Simulation summary

HSE gives the O-Ti pair (O_{i}–Ti_{Si}) in 4H-CSi (4H polytype, charge +1, spin 1/2, on the quasi-cubic site of Si, about Cs symmetry, nucleus: O with 1 C at 1.37 Å, 1 Si at 1.69 Å and 1 Ti at 1.93 Å, part of the defect, 1.37 Å from the atom with the most spin) a ¹⁷O A_iso of -5.43 MHz, an anisotropic ¹⁷O hyperfine coupling constant b (A∥ = a + 2b) of -11.7 MHz, an eQV_zz/h at the ¹⁷O nucleus of 9.01 MHz, an asymmetry parameter of the electric-field-gradient (EFG) tensor of 0.64, a site spin magnetisation (Voronoi-cell integration) of 0.068 electrons and an integrated s spin density inside the atomic PAW sphere of 0.001 electrons. transition-state theory on RPBE with r2SCAN+rVV10's prefactor gives a single Co adatom on Mo(110) with Ge in a quarter of its top layer (remark: not checked against measurements; the added element's arrangement is assumed; the prefactor is assumed, and may be tenfold off) a surface exchange rate per path for the adatom at 25 °C of 610000 s⁻¹, a surface exchange rate per path for the adatom at 100 °C of 1.3e+07 s⁻¹, a surface exchange rate per path for the adatom at 250 °C of 4.4e+08 s⁻¹ and a surface exchange rate per path for the adatom at 400 °C of 3.1e+09 s⁻¹. r²SCAN predicts that Rh substituting for C (Rh_{C}) in CW (P-6m2) (remark: not checked against measurements) has a solution energy of Rh relative to bulk Rh and diamond of 7.53 eV. r2SCAN molecular dynamics predicts that the recoil ejection of S from the surface of copper (111) (clean starting surface, added sulfur coverage 1.5 nm⁻²) (kick along the outward normal to the S atom, which has 3 S-Cu bonds to the surface and is outermost, 0.66 nm² cell at 0 K, one trajectory after a recoil of 5.005 eV) has an outward z-displacement of S at time 9.82 fs of 0.52 angstrom, an outward z-displacement of S at time 22.25 fs of 1.04 angstrom, an outward z-displacement of S at time 39.49 fs of 1.57 angstrom, an outward z-displacement of S at time 63.18 fs of 2.08 angstrom and an outward z-displacement of S at time 92.91 fs of 2.52 angstrom. GGA-PBEsol predicts that the perovskite compound PbTiO3 ((111) film at -2% biaxial strain, space group P1, pseudocubic axes a ≤ b ≤ c, single domain at 0 K and fixed strain) (remark: the same calculation in r2SCAN+rVV10 missed its lab check; functionals give different space groups; the field probably drives it into or near another form; the cell is polar, so this may be a frozen ferroelectric's response; r2SCAN+rVV10 missed a lab check of how strain shifts anatase's soft mode) has a change in out-of-plane polarization from 0 to 1 MV/cm, for the softer sign of the field of 12.59 μC cm⁻² and a volumetric energy storage density (ESD) at 1 MV/cm across the film thickness in the softer bias polarity of 7.11 J/cm³. rev-vdW-DF2 on r2SCAN+rVV10 geometries predicts that the reaction Si-O + HF → Si-F + H-O of one molecule with one Si-O bond in a-Na2Si2O5 (at one 1.57 Å bond picked for a low transition state, with the attacked Si bonded to 4 O, and the leaving O to 1 Si and 3 Na at angles of 94°, 99° and 127° to the bond) (remark: barely checked against measurements; a learned potential made the glass; other bonds change too; probably about 0.2 eV too low, to judge by coupled cluster on molecules; the search is unsure in glasses with a metal; includes the molecule's move from another atom, where it may react more easily; the attacked bond doesn't fully break; a higher saddle may lie on the way) has a ΔE‡ relative to the molecule's lowest minimum beside the bond of 0.07 eV. optB88-vdW on rev-vdW-DF2 geometries predicts that an ordered monolayer of the phosphonic acid C12H27O3P (R-PO(OH)2 → RPO3H* + ½ H2, R = dodecyl) on clean niobium (110) surface (4.34 molecules per nm², 1 per cell) (remark: not checked against measurements; noisy by about 0.05 eV) has a φ (uncoated substrate) of 4.71 eV. r²SCAN gives wurtzite GaN with Mg on 16.7% of the cation sites and Ti on 16.7% of the cation sites ((0001) film at +2% biaxial strain, one quasi-random Ga32Mg8Ti8N48 cell) (remark: not checked against measurements) a longitudinal acoustic velocity along c (open circuit) of 7.29 km s⁻¹. PBEsol on HSE06 geometries predicts that W on Hf's site next to interstitial H in HfZrO4 (Pc) (polar orthorhombic phase, Hf and Zr in alternate (001) planes, charge 0, spin 1/2, about C1 symmetry, nucleus: H with 1 W at 1.65 Å and 1 Zr at 2.39 Å, part of the defect, 1.65 Å from the atom with the most spin) has an isotropic ¹H HFCC a_iso of -35.9 MHz, an electron–nuclear dipolar coupling A_dip of ¹H (A∥ = A_iso + 2A_dip) of 8.53 MHz and a site spin magnetisation (Voronoi-cell integration) of -0.005 electrons. RPBE gives AlCV2 (P63/mmc) (MAX-phase structure, in shear on (10-10) along [-12-10], other stresses relaxed) (remark: not checked against measurements) an engineering shear strain γ at the ideal shear strength of 24.5 %. TASK predicts that an O vacancy near the interface of SiO2 on Si3N4 (model 2) (2.2 Å into the amorphous SiO2 from interface 1, at a site bonded to 2 Si) (remark: one site in one model; the same calculation in HSE06 missed its lab check) has a 0/-1 trap level above the valence band edge of amorphous Si3N4 of 4.01 eV. r2SCAN with a full core hole predicts that an O atom (of a hydroxyl; neighbours In at 2.18 Å (which has 5 O), In at 2.22 Å (6 O), In at 2.55 Å (6 O); H at 0.971 Å; 0.97 Å from the defect) at interstitial H (charge +1; as a hydroxyl; nearest metals In at 2.6 Å, In at 2.7 Å, In at 2.7 Å, Zn at 2.9 Å and Ga at 2.9 Å) in a-InGaZnO (In:Ga:Zn = 5:1:6) (1 eV broadening, energy scale calibrated to ZnO's measured peak) (remark: such values missed their lab check; a learned potential made the glass; includes a lasting rearrangement of the glass) has an O K-edge absorption onset at a cross section of 0.25 Mb of 533.22 eV, an O K-edge XAS centroid (528–548 eV) of 539.06 eV, an oxygen K-edge absorption peak energy (1st of 3 peaks) of 535.4 eV, an energy of the 2nd of 3 peaks in the O K-edge XANES of 538.6 eV and an O K-edge photoabsorption peak location (no. 3 of 3) of 541.3 eV.